Relaxed structures from a DFT study of the gas-phase protolysis Nb(OH)3Cl2 + H2O → Nb(OH)4Cl + HCl

They can include metastable forms and fragments. Learned potentials proposed many of the starting structures.

A free molecule (1 Cl, 4 H, 1 Nb and 4 O atoms, singlet), relaxed in ωB97X-D3(BJ):
10
pbc="F F F"
Nb -0.007 0.038 0.011
Cl 0.349 -2.249 -0.644
O 1.297 1.111 0.844
H 1.92 1.641 0.33
O 0.638 0.337 -1.739
H 0.914 -0.263 -2.439
O -1.624 0.966 -0.25
H -2.324 0.959 0.414
O -0.563 -0.808 1.605
H -0.6 -1.733 1.868

The reactants' complex (2 Cl, 5 H, 1 Nb and 4 O atoms, singlet), relaxed in ωB97X-D3(BJ):
12
pbc="F F F"
Nb -0.067 -0.259 0.49
Cl -1.723 0.042 -1.301
Cl 1.948 0.167 1.582
O 0.717 -1.332 -0.871
H 0.356 -1.51 -1.745
O -1.135 1.036 1.309
H -1.857 1.59 0.998
O -0.694 -1.694 1.501
H -0.435 -2.609 1.34
O 0.786 1.55 -0.768
H 1.743 1.493 -0.898
H 0.36 1.526 -1.638

An intermediate (2 Cl, 5 H, 1 Nb and 4 O atoms, singlet), relaxed in ωB97X-D3(BJ):
12
pbc="F F F"
Nb 0.2 -0.091 -0.752
Cl 0.353 -2.356 -1.338
Cl -0.509 1.422 2.368
O -1.304 0.955 -0.587
H -1.463 1.336 0.315
O 0.804 0.403 -2.427
H 1.122 0.104 -3.283
O 1.464 0.579 0.369
H 1.06 0.987 1.213
O -0.69 -1.077 1.016
H -0.732 -0.368 1.75
H -0.306 -1.894 1.358
